Simulation summary

PtPdAuBi [F-43m], neutral vacant Bi site (VBi), pure-element reservoirs, 32-atom supercell by DFT-HSE06 (remark: doubtful: it includes the strain energy of another functional's geometry) -> formation energy 1.5 eV
Hf4NbC2N3 [Cm], neutral vacant Hf site (VHf) (site 2 of 4), pure-element reservoirs, 30-atom supercell by r²SCAN+SOC (remark: doubtful: it includes the strain energy of another functional's geometry) -> formation energy 3.6 eV
Sc10Ge3Te3 [P-62m], neutral vacant Sc site (VSc) (next to 2 Ge, 10 Sc and 3 Te), pure-element reservoirs, 32-atom supercell by rev-vdW-DF2 (remark: doubtful: it includes the strain energy of another functional's geometry) -> formation energy 1.5 eV
InGa4Al2P7 [R3m], neutral Ga antisite on the P site (GaP) (site 4 of 7), pure-element reservoirs, 42-atom supercell by DFT-PBEsol (remark: doubtful: it relaxed to a cell whose proportions differ from the given one's by over 8%) -> formation energy 2.7 eV
V3Cr2Al2 [R-3m], neutral vacant Cr site (Va_Cr), pure-element reservoirs, 28-atom supercell by PET-OMat-S (machine-learned potential) -> formation energy 1.7 eV
Zr5Sn3Si [P63/mcm], neutral Si antisite on the Sn site (SiSn), pure-element reservoirs, 36-atom supercell by DFT-PBEsol -> formation energy -0.1 eV
Cs2Pd2CoS4 [Fmmm], neutral Co vacancy, 36-atom cell, from the pure elements by DFT-HSE06 (remark: doubtful: it includes the strain energy of another functional's geometry) -> formation energy 2.6 eV
InGa5Al2N8 [C222], neutral vacant Ga site (VGa) (site 2 of 3), pure-element reservoirs, 32-atom supercell by DFT-PBEsol -> formation energy 7.5 eV
MnAu5Cu2 [Pbam], neutral vacant Cu site (VCu), pure-element reservoirs, 32-atom supercell by DFT-r2SCAN -> formation energy 0.4 eV
Fe6CoSi [P4/mmm], neutral Co vacancy, 32-atom cell, from the pure elements by DFT-PBEsol -> formation energy 2.5 eV
Pb5CdSe3Te3 [P1], neutral vacant Pb site (VPb) (next to 1 Se and 5 Te), pure-element reservoirs, 24-atom supercell by DFT (LDA) -> formation energy 1.9 eV
TaW2S4Se2 [Cm], neutral vacant S site (VS) (site 2 of 4), pure-element reservoirs, 27-atom supercell by rVV10 -> formation energy 3.2 eV
ZrNbGa [P4/nmm], neutral vacant Nb site (VNb), pure-element reservoirs, 24-atom supercell by DFT-PBEsol -> formation energy 2.5 eV
SrNiH6 [R-3m], neutral H interstitial, 32-atom cell, from the pure elements by PET-OMat-S (machine-learned potential) -> formation energy 0.8 eV
GeGa4Se7 [Pc], neutral vacant Ge site (VGe), pure-element reservoirs, 48-atom supercell by DFT-PBEsol (remark: doubtful) -> formation energy 2.0 eV
Ti2Al [P63/mmc], neutral vacant Ti site (VTi) (14-fold site), aluminum-rich, 36 atoms/cell by DFT (LDA) (remark: doubtful: it includes the strain energy of another functional's geometry) -> formation energy 2.0 eV